DFT results

formula, space group, case, theory, result
YIn3S6, P2_1/m, -, HSE06+D3, theoretical band gap 2.29 eV
Fe8Si, C2/m, -, r2SCAN meta-GGA, formation energy per atom -0.12 eV per atom
AgMgGaSe3, Cm, -, an optimally tuned hybrid (PBE-based), tuned fraction of short-range exact exchange 33.7 %; spread of the Wannier function used for tuning 2.44 Å²
Na2CdPb, F-43m, -, r2SCAN meta-GGA, crystal density 6.10 g/cc; ΔE vs. competing phases 5 meV atom⁻¹; cohesive energy E_c 1.75 eV per atom; N(E_F) 0.10 per eV per atom
La4Rh2Br3, P-3m1, -, r²SCAN+D4, formation energy per atom -1.44 eV per atom
Nb2CuSi2, P4/mbm, element: Cu, "r²SCAN, harmonic", RMS displacement of Cu along one axis at 298 K (r2SCAN) 0.084 Å
Cd2Pt3O8, C2/m, -, r²SCAN+U, shear elastic modulus 42 GPa; Young's modulus 113 GPa
ZrCuGe, Pnma, -, r2SCAN meta-GGA, formation energy per atom -0.64 eV per atom
YAlGeO5, Pbam, -, DD-r²SCANH with spin-orbit coupling, excess of the smallest direct bandgap over the fundamental bandgap at the DD-r2SCANH level 0.00 eV
Bi2OS2, P4/nmm, "temperature: 300, carriers: holes, doping: 19", r2SCAN meta-GGA, "thermoelectric power factor (PF) anisotropy ratio, best/worst axis, with hole doping optimized for the best axis (AMSET, T = 300 K) 1000; peak p-type ZT at 300 K with an assumed lattice thermal conductivity 0.35; hole deformation potential 3.2 eV; high-frequency dielectric constant used as input to AMSET 13.5"
TaCo2B2, I4/mmm, -, r2SCAN meta-GGA, shear elastic modulus 202 GPa; Young's modulus 499 GPa
CaMn2As2, P-3m1, (10-12) facet, r2SCAN meta-GGA, E_surf 0.98 J m-2